Computed values

Formula; Space group; Case; Theory; Remark; Computed band gap [eV]; experiment
Ir2InPb; P4/mmm; lattice parameters set to Ir2InGa values; HSE06; -; 0.00; -
Cs3In2I5; C2/m; -; HSE06; -; 2.86; -
Sr2Ni4Si3Ge; Amm2; -; r2SCAN; -; 0.00; -
Gd2AsN; P4/mmm; -; HSE06; -; 0.00; -
RbLiSnCl6; P312; +1.6% equibiaxial strain in (0001), other strain components zero; r2SCAN; -; 3.53; -
CuGeAsS; R3m; -; HSE06; doubtful; 0.33; -
Al4GaNAs4; I-4; -; HSE06; -; 1.93; -
MoB3; R-3m; +0.8% biaxial strain in the (0001) plane; HSE12s; -; 0.00; -
zincblende cadmium sulfide; F-43m; -; GW (G₀W₀@PBE); -; 1.93; band gap 2.42 eV (sphalerite, 298 K)
Mg2Si; Fm-3m; -1% biaxial strain in the (001) plane; LDA; doubtful: the gap is so narrow that the bands may be crossed or inverted; 0.05; unstrained Mg2Si (cubic, Fm-3m): band gap 0.77 eV
Ba2AuP; Fm-3m; biaxially strained by -1.5% in the (111) plane; PBEsol+D3; -; 0.43; -
AlCrO2Cl2; Pmm2; -; DD-RSH-CAM; -; 6.32; -
Hg2Cd2Se3Te; Pm; +1.5% equibiaxial strain in (100), other strain components zero; r2SCAN; -; 0.00; -
KNaCu2Br4; I222; -; evGW0@r²SCAN; -; 4.03; -
NbW2VC4; Cmm2; -; HSE06; -; 0.00; -
Rb2TeCl4I2; I4/mmm; at p = 4.5 GPa; AM05; -; 1.20; -